{"compound": "PtSe₂(0001)/RuAl(111) interface", "method": "r2SCAN+rVV10", "work of separation [J/m²]": 1.92, "shortest distance across [Å]": 2.29, "contact potential [eV]": 0.24}
{"compound": "NiSi₂(110)/La₂Zr₂O₇(110) interface", "method": "r2SCAN+rVV10", "remark": "this method failed a lab check: work of separation", "work of separation [J/m²]": 0.94}
{"compound": "Ag₃Sr on top of a-SiO₂", "method": "r²SCAN", "remark": "a learned potential made the glass", "effective work function [eV]": 2.940, "work function of the parted electrode [eV]": 2.473}
{"compound": "PtSi(011) (MnP type)/Pd(111) interface", "method": "r2SCAN+rVV10", "spacing [Å]": 1.68}
{"compound": "V₂C(110)/TiB₂(101̄1) interface", "method": "r2SCAN+rVV10", "work of separation [J/m²]": 4.90, "shortest distance across [Å]": 2.08, "contact potential [eV]": -0.79}
{"compound": "SnS/In2Se3-tet bilayer", "method": "r2SCAN+rVV10 with HSE06 band edges", "electron barrier from the lower sheet into the upper [eV]": 1.005}
{"compound": "R3m InSe(0001) on R-3m MgAl2Se4(0001)", "method": "r2SCAN+rVV10 with HSE06 band edges", "valence offset (film less substrate) [eV]": -0.20, "conduction offset (film less substrate) [eV]": -1.03}
{"compound": "bilayer Zr2PS2", "method": "r2SCAN+rVV10", "remark": "this method failed a lab check: work of separation", "work of separation [J/m²]": 0.324}
{"compound": "film of Ti₂AlN(0001) on MgSb₂O₆(101)", "method": "r2SCAN+rVV10 with HSE06 band edges", "remark": "this method failed a lab check: a barrier's change between two metals on one substrate", "electron barrier [eV]": -0.17, "hole barrier [eV]": 3.44}
{"compound": "CuInS₂(110)/ZnGeP₂(110) stack", "method": "HSE06", "remark": "not checked against measurements", "valence offset (film less substrate) [eV]": -0.17, "conduction offset (film less substrate) [eV]": -0.84}
{"compound": "Pd(001) on MoO2(−101) (tugarinovite structure)", "method": "r2SCAN+rVV10", "work of separation [J/m²]": 1.67, "work of adhesion (at most twice the metal's surface energy) [J/m²]": 1.67, "contact angle [degrees]": 102, "spacing [Å]": 1.21}
{"compound": "Ni₅Ga₃ deposited on β-Ga₂O₃(010)", "method": "r²SCAN", "interface energy [J/m²]": 1.89}
{"compound": "HfB₂(101̄1)/Zn₂SnO₄(100) [spinel (110)] interface", "method": "r2SCAN+rVV10", "remark": "this method failed a lab check: work of separation", "work of separation [J/m²]": 2.18}
{"compound": "monolayer GaSe on VN(100)", "method": "r2SCAN+rVV10 with HSE06 band edges", "remark": "this method failed a lab check: a barrier's change between two contacts, against spectra", "electron barrier [eV]": 0.605, "hole barrier [eV]": 2.383}
{"compound": "TiO₂(101) (anatase structure)/Cu(001) interface", "method": "r2SCAN+rVV10", "spacing [Å]": 1.76}
{"compound": "TiTc(111)/BaMg₂As₂(0001) interface", "method": "r2SCAN+rVV10", "shortest distance across [Å]": 2.63, "interface dipole [eV]": 1.41}